At the DFT-HSE06 level, tetragonal YMg2Si2 in No. 123 (-0.8% biaxial strain parallel to (001)) shows a density of states within about 0.2 eV of the Fermi energy of 0.258 states/eV per atom, an E_strained − E_unstrained of 1.547 meV per atom and an average in-plane stress (tensile positive) of -1.486 GPa.

At the DFT-HSE06 level, rhombohedral CGeSi8 in No. 160 shows a density of states within about 0.2 eV of the Fermi energy of 0.021 states/eV per atom.

At the DFT-PBEsol level, tetragonal Cu3RhHf2 in No. 99 (external pressure of 4 GPa) shows a density of states within about 0.2 eV of the Fermi energy of 0.499 states/eV per atom.

According to WC, TiRuNiAl in F-43m has a density of states within about 0.2 eV of the Fermi energy of 0.734 states/eV per atom and an average v_F of 3.286 10⁵ m/s.

At the DFT-PBEsol level, trigonal AlGa3N3Sb in No. 156 shows a density of states within about 0.2 eV of the Fermi energy of 0.160 states/eV per atom.

At the HSEsol level, tetragonal PtRh2Ir in No. 119 shows a density of states within about 0.2 eV of the Fermi energy of 0.908 states/eV per atom and an average v_F of 5.518 10⁵ m/s.

At the DFT-HSE06 level, tetragonal RuMoZr in No. 107 shows a density of states within about 0.2 eV of the Fermi energy of 0.510 states/eV per atom and an average v_F of 4.657 10⁵ m/s.

According to HSE03, Zr2Zn2Sn in Cmmm has a density of states within about 0.2 eV of the Fermi energy of 0.431 states/eV per atom.